At the r²SCAN level, cubic Sc$_6$Ga$_2$O (100) in Fm$\bar{3}$m (remark: on the Sc4O side of (100), with the saddle 0.14 eV below the gas) shows a barrier to splitting gaseous H2 in r2SCAN of 0 eV.

At the r²SCAN level, rhombohedral Bi$_8$S$_3$ (0001) in R$\bar{3}$m (remark: on (0001), next to Bi and S) shows a barrier to splitting gaseous H2 in r2SCAN of 0.829 eV and a transition-state energy for splitting H2 in r2SCAN of 0.83 eV.

At the r²SCAN level, rhombohedral CdIn$_4$Sb$_4$S (11$\bar{2}$0) in R3m (remark: on (11−20), next to Cd and S) shows a barrier to splitting gaseous H2 in r2SCAN of 0.985 eV, an energy of H2's fragments side by side in r2SCAN of 0.95 eV and a transition-state energy for splitting H2 in r2SCAN of 0.98 eV.

At the r²SCAN level, orthorhombic YNiGe$_2$ (131) in Cmcm (remark: on (131), with the saddle 0.14 eV below the gas) shows a barrier to splitting gaseous H2 in r2SCAN of 0 eV.

According to r²SCAN, monoclinic rubidium thulium double tungstate (110) in C2/c (remark: on (110), next to O and W) has a barrier to splitting gaseous H2 in r2SCAN of 1.065 eV, a barrier to splitting adsorbed H2 in r2SCAN of 1.17 eV and a transition-state energy for splitting H2 in r2SCAN of 1.07 eV.

At the r²SCAN level, monoclinic Y$_8$Rh$_5$C$_{12}$ (201) in C2/m (remark: on the Y side of (201), with the saddle 0.21 eV below the gas) shows a barrier to splitting gaseous H2 in r2SCAN of 0 eV.

At the r²SCAN level, hexagonal Sc$_2$Cu$_3$Si (10$\bar{1}$0) in P6$_3$/mmc (remark: on (10−10), with the saddle 0.21 eV below the gas) shows a barrier to splitting gaseous H2 in r2SCAN of 0 eV.

At the the study of a molecule's splitting in DFT (r2SCAN, on a path from the gas that only a learned potential relaxed) level, hexagonal Y$_3$InN$_2$ (10$\bar{1}$0) in P6$_3$/mmc (remark: on (10−10)) shows a barrier to splitting gaseous H2 in r2SCAN of 0 eV.

At the r²SCAN level, monoclinic Cu$_2$GaTe$_3$ (110) in Cc (remark: on the Te side of (110), nearest to Te) shows a barrier to splitting gaseous H2 in r2SCAN of 0.69 eV and a transition-state energy for splitting H2 in r2SCAN of 0.69 eV.

According to r²SCAN, the (20-1) surface of MoGeAs in C2/m (remark: on (20−1), next to Ge) has a barrier to splitting gaseous H2 in r2SCAN of 0.317 eV, an energy of H2's fragments side by side in r2SCAN of -0.83 eV and a transition-state energy for splitting H2 in r2SCAN of 0.32 eV.

At the the study of a molecule's splitting in DFT (r2SCAN, on a path from the gas that only a learned potential relaxed) level, the (001) surface of La4Sb2Te in I-42d (remark: on the second side of (001)) shows a barrier to splitting gaseous H2 in r2SCAN of 0 eV.

At the r²SCAN level, cubic MgHg$_3$Se$_4$ (100) in P$\bar{4}$3m (remark: on (100), next to Hg and Se) shows a barrier to splitting gaseous H2 in r2SCAN of 1.42 eV, an energy of H2's fragments side by side in r2SCAN of 0.55 eV and a transition-state energy for splitting H2 in r2SCAN of 1.42 eV.

At the the study of a molecule's splitting in DFT (r2SCAN, on a path from the gas that only a learned potential relaxed) level, tetragonal Nb$_3$WMo (001) in I4mm (remark: on the first side of (001)) shows a barrier to splitting gaseous H2 in r2SCAN of 0 eV.

According to r²SCAN, the (100) surface of KPrCdTe3 in Cmcm (remark: on (100), nearest to Cd and Te) has a barrier to splitting gaseous H2 in r2SCAN of 1.16 eV, a barrier to splitting adsorbed H2 in r2SCAN of 1.30 eV, a transition-state energy for splitting H2 in r2SCAN of 1.16 eV and an energy of H2's fragments side by side in r2SCAN of 0.93 eV.

At the r²SCAN level, tetragonal copper magnesium tin sulfide (001) in I$\bar{4}$2m (remark: on (001), next to Cu and S) shows a barrier to splitting gaseous H2 in r2SCAN of 1.598 eV, an energy of H2's fragments side by side in r2SCAN of 1.57 eV and a transition-state energy for splitting H2 in r2SCAN of 1.60 eV.

According to r²SCAN, tetragonal Pt$_2$CuH$_2$ (001) in I4/mmm (remark: on (001), nearest to Pt) has a barrier to splitting gaseous H2 in r2SCAN of 0.066 eV, a transition-state energy for splitting H2 in r2SCAN of 0.07 eV and an energy of H2's fragments side by side in r2SCAN of -1.04 eV.